DFT results

When RuO4 adsorbed on a full inhibitor layer of 1-octanethiol (bound by OctSH → C8H17S* + ½ H2; 5.7 per nm²) on clean (0001) facet of Ru (1.57 nm² supercell) is calculated with rev-vdW-DF2//r2SCAN+rVV10 (remark: not checked against measurements; it binds more strongly between the inhibitors; the adsorbed precursor is ionized, so this holds only at about one per cell), the molecular adsorption energy (negative if bound) is -0.63 eV. We ran r2SCAN+rVV10 on HfCl4 adsorbed on a full inhibitor layer of 1-hexyne (bound by BuCCH + OH* → C6H9* + H2O; 5.0 per nm²), less one molecule per cell, on a-HfO2 with a surface OH coverage of 6.7 per nm² (1.19 nm² supercell) (remark: it binds more strongly between the inhibitors; one patch of a glass that a learned potential made) and found that its shortest distance from the molecule's Cl to an inhibitor's H is 2.76 Å, its height of the precursor's Hf above the undisturbed layer's top heavy atom is -0.2 Å and its net Bader charge of the adsorbed molecule is 0.00 e. When the reaction O-[C3H9Si]* + Ir(MeCp)(chd) → O-Ir(chd)* + [C3H9Si]MeCp (Ir(MeCp)(chd) = (1,3-cyclohexadiene)(methylcyclopentadienyl)iridium) at a full inhibitor layer of (dimethylamino)trimethylsilane (bound by SiMe3(NMe2) + H* → SiC3H9* + C2H7N; 0.7 per nm²) on methylated amorphous SiO2 (a model of SiOCH), with 2.8 Si-CH3 and 1.4 OH per nm² (1.45 nm² cell, gas at 10 Pa) is calculated with transition-state theory on ωB97M-V//r2SCAN+rVV10 (remark: not checked against measurements; a higher saddle may lie on the way; one patch of a glass that a learned potential made; the slab may have a lower form; with estimated vibrations), the log10 of the net rate per site in s⁻¹, ignoring competing reactions (150 °C) is -34.6, the log10 of the net rate per site in s⁻¹, ignoring competing reactions (250 °C) is -28.2 and the log10 of the net rate per site in s⁻¹, ignoring competing reactions (350 °C) is -23.9. When H2 adsorbed on AlN(0001), with NH2 on three in four of the top Al atoms and NH3 on the rest, carrying the product of N-H* + MoO2(acac)2 → N-MoO(OH)(acac)2* (1.00 nm² cell, gas at 10 Pa) is calculated with transition-state theory on r2SCAN+rVV10 (remark: not checked against measurements; the polar slab has an unscreened field; the precursor's own reaction is doubtful; the reference surface relaxed to a lower form), the log10 of the equilibrium fractional coverage by the intact molecule, ignoring reactions (250 °C) is -7.7.